DFT results

compound & symmetry & system & method & remark & result \\
\hline
Li2BrCl & Imma & Se substituting for Br (site 1 of 2), 1 in 8 & DFT (PBEsol) & - & total spin magnetic moment of the cell 1 Bohr magnetons; max. atomic spin moment m_s 0.317 Bohr magnetons \\
InAl5N6 & P3m1 & C substituting for N (site 4 of 6), 16.7% C & r2SCAN meta-GGA & doubtful & total spin magnetic moment of the cell 0.235 Bohr magnetons; max. atomic spin moment m_s 0.081 Bohr magnetons \\
ZnO & Immm & neutral Zn vacancy, under -1% of biaxial strain in the (110) plane, 32-atom cell & DFT-LDA & - & total spin magnetic moment of the cell 1.968 Bohr magnetons; max. atomic spin moment m_s 0.144 Bohr magnetons \\
Ge2SiN4 & R3m & point defect C_N (site 4 of 4), 12.5% C & DFT (PBEsol) & doubtful & total spin magnetic moment of the cell 0.274 Bohr magnetons; max. atomic spin moment m_s 0.082 Bohr magnetons \\
B1 RbBr & - & point defect Br_i[0], 32-atom cell & HSE06 hybrid DFT & - & total spin magnetic moment of the cell 1 Bohr magnetons \\
VF4 & - & point defect Sc_V in a sheet, 1 in 4 & DFT (PBEsol) & - & total spin magnetic moment of the cell 2 Bohr magnetons; max. atomic spin moment m_s 0.875 Bohr magnetons \\
willemite-II Si3N4 & - & point defect Va_N[0], 28-atom cell & mBJ & - & total spin magnetic moment of the cell 1 Bohr magnetons; max. atomic spin moment m_s 0.103 Bohr magnetons \\
CsY2CAs & P4mm & point defect Ca_Y, under +1% of biaxial strain in the (001) plane (on the ordered crystal's own axes), 12.5% Ca & PBE0 & doubtful & total spin magnetic moment of the cell 0.000 Bohr magnetons; max. atomic spin moment m_s 0.000 Bohr magnetons \\
ordered In0.75Ga0.25Te0.25Se0.75 & P3m1 & point defect As_Se (site 3 of 3), 16.7% As & PBE+D3(BJ) & doubtful & total spin magnetic moment of the cell 0.156 Bohr magnetons; max. atomic spin moment m_s 0.037 Bohr magnetons \\
marcasite-type RuP2 & Pnnm & Mn substituting for Ru, 1 in 8 & DFT (PBEsol) & - & total spin magnetic moment of the cell 0.999 Bohr magnetons; max. atomic spin moment m_s 1.055 Bohr magnetons \\
Y3ScIn4Al4N12 & P3m1 & C substituting for N (site 4 of 6), 1 in 12 & LAK & doubtful & total spin magnetic moment of the cell 1 Bohr magnetons \\
cubic CoGe & - & point defect Cu_Co, 12.5% Cu & DFT (PBEsol) & - & total spin magnetic moment of the cell 0.000 Bohr magnetons; max. atomic spin moment m_s 0.000 Bohr magnetons \\
ordered In0.5Al0.5P0.75As0.25 & Amm2 & point defect Va_Al[0] (next to 2 As and 2 P), 32-atom cell & DFT (PBE) & doubtful & total spin magnetic moment of the cell 1.03 Bohr magnetons; max. atomic spin moment m_s 0.109 Bohr magnetons \\
ZrSnS2Se2 & P3m1 & point defect N_S (next to 3 Sn), 1 in 8 & PBE+D3(BJ) & doubtful: the moment doesn't fit the electron count, so bands are partly filled on this k-mesh & total spin magnetic moment of the cell 0.554 Bohr magnetons; max. atomic spin moment m_s 0.123 Bohr magnetons \\
ordered CuAl0.5Ga0.5S2 & I-4 & point defect Cu_Al[0], 32-atom cell & PBE+D3(BJ) & doubtful: the moment doesn't fit the electron count, so bands are partly filled on this k-mesh & total spin magnetic moment of the cell 0.591 Bohr magnetons; max. atomic spin moment m_s 0.058 Bohr magnetons \\
ordered Ge0.5Si2.5N4 & Pm & point defect C_N (site 7 of 8), 1 in 16 & DFT (PBEsol) & - & total spin magnetic moment of the cell 0.999 Bohr magnetons; max. atomic spin moment m_s 0.341 Bohr magnetons \\
Na4SeSO8 & F222 & point defect F_O (4-fold site), 1 in 16 & r2SCAN meta-GGA & - & total spin magnetic moment of the cell 1 Bohr magnetons; max. atomic spin moment m_s 0.217 Bohr magnetons \\
LaTaN2O & Fmmm & point defect C_N (6-fold site), 6.25% C & DFT (PBEsol) & doubtful: the moment doesn't fit the electron count, so bands are partly filled on this k-mesh & total spin magnetic moment of the cell 0.778 Bohr magnetons; max. atomic spin moment m_s 0.169 Bohr magnetons \\
Sr2MgB2S6 & C2/m & P substituting for S (3-fold site), 1 in 18 & r²SCAN+D3(BJ)-ATM & - & total spin magnetic moment of the cell 1 Bohr magnetons; max. atomic spin moment m_s 0.185 Bohr magnetons \\
WTiS2Te2 & P-6m2 & neutral Ti-on-Te antisite, 24-atom cell & PBE+D3(BJ) & doubtful & total spin magnetic moment of the cell 0.317 Bohr magnetons \\
zinc-blende InP & - & point defect Va_In[0], 32-atom cell & DFT (PBEsol) & doubtful: the moment doesn't fit the electron count, so bands are partly filled on this k-mesh & total spin magnetic moment of the cell 1.888 Bohr magnetons; max. atomic spin moment m_s 0.144 Bohr magnetons \\
SnSiO4 & Cmmm & N substituting for O (3-fold site), 1 in 16 & DFT (PBEsol) & - & total spin magnetic moment of the cell 1 Bohr magnetons; max. atomic spin moment m_s 0.502 Bohr magnetons \\
O3-NaCoO2 & - & point defect Cl_O, 25% Cl & DFT (PBE) & doubtful: the run may have ended in a false, metastable or unconverged electronic or spin state & total spin magnetic moment of the cell 7 Bohr magnetons; max. atomic spin moment m_s 2.788 Bohr magnetons \\
SiO2 & C2 & Al substituting for Si (site 3 of 3), 1 in 8 & DFT (PBE) & - & total spin magnetic moment of the cell 1 Bohr magnetons; max. atomic spin moment m_s 0.146 Bohr magnetons \\